Computed values

Within TM, tetragonal AgSbSe2 in P4mm, no. 99 is found to have a reflectance at 589 nm of 56.62 %, a refractive index at 589 nm of 2.032, an extinction coefficient at 589 nm of 3.089, a refractive index at 193 nm of 1.272 and an extinction coefficient at 193 nm of 1.770.
monoclinic Hg8S6SeTe in Pm, no. 6 was studied in r2SCAN, where its reflectance at 589 nm equals 26.51 %, its refractive index at 589 nm equals 2.990, its extinction coefficient at 589 nm equals 0.595, its refractive index at 193 nm equals 2.466 and its extinction coefficient at 193 nm equals 1.566.
When Al2SiO5 (andalusite, Pnnm) at ambient pressure is measured, the refractive index is 1.638 (at 589 nm, mean over optical directions). Al2SiO5 in Pnnm (at 16 GPa) was studied in HSE06, where its reflectance at 589 nm equals 5.115 %, its refractive index at 589 nm equals 1.585, its extinction coefficient at 589 nm equals 0.000, its refractive index at 193 nm equals 1.685 and its extinction coefficient at 193 nm equals 0.000.
In3CuO in P4/mbm (on the lattice of Sc3CuO) was studied in r2SCAN, where its reflectance at 589 nm equals 63.91 %, its refractive index at 589 nm equals 2.384, its extinction coefficient at 589 nm equals 3.869, its refractive index at 193 nm equals 0.890 and its extinction coefficient at 193 nm equals 1.781.